DFT results

Within r2SCAN+rVV10 with HSE06 band edges, Cd vacancy in CdC4N2H4Cl2 (space group C2/m) (remark: further charges may be stable) is found to have a transition level above valence band (+2/+1) of 0.37 eV, a transition level below conduction band (+2/+1) of 3.48 eV, a transition level above valence band (+1/0) of 1.05 eV, a transition level below conduction band (+1/0) of 2.79 eV, a transition level above valence band (0/-1) of 1.31 eV and a transition level below conduction band (0/-1) of 2.54 eV.